Within TASK, Sb substituting for Te (site 2 of 2) in W2Se3Te (space group P3m1) (16.7% Sb) is found to have a calculated largest spacing between adjacent energy levels near the Fermi level of 0.931 eV and a calculated energy gap between occupied and unoccupied states of 0.000 eV.
Within PBEsol+SOC, ordered Ta₀.₅Nb₀.₅Ge₂ (space group C2/m, #12) is found to have a density of electronic states g(E) within roughly 0.2 eV on either side of the Fermi level of 0.290 states/eV per atom.
Within rev-vdW-DF2, Hf2ZrIrAu2Al3 (space group Amm2) is found to have a density of electronic states g(E) within roughly 0.4 eV on either side of the Fermi level of 0.567 states/eV per atom.
Within WC, a (100)-oriented film of ZnCu₅Au₄ (approximately 13 Å thick, indexed in the ordered unit cell, with Hg on the outermost Au sites) (remark: doubtful) is found to have a density of electronic states g(E) within roughly 0.2 eV on either side of the Fermi level of 0.252 states/eV per atom.
Within rMS-RPBEl, the (100) surface of YAu2Ga2 (space group I4/mmm) (6.0 Å film) is found to have a vacuum work function of 3.82 eV.
Within mBEEF, a Sn-on-Cu substitution (Sn(Cu)) in CuC₂N₃ (space group Cmcm, #63) (1 of 6 replaced) (remark: doubtful: it includes the strain energy of another functional's geometry) is found to have a substitutional energy of 1.80 eV.
A neutral Ag vacancy defect (Vac(Ag)) (site 4 of 7) in Sn₃Ag₁₂Au (space group Amm2, #38) (32-atom supercell, referenced to the pure elements) was studied in AM05 (remark: doubtful: it includes the strain energy of another functional's geometry), where its defect formation enthalpy ΔHf equals 0.72 eV.
the orthorhombic CrB(100) surface (8.7 Å thick film) was studied in HISS (remark: doubtful: it includes the strain energy of another functional's geometry), where its surface energy σ equals 4.55 J/m².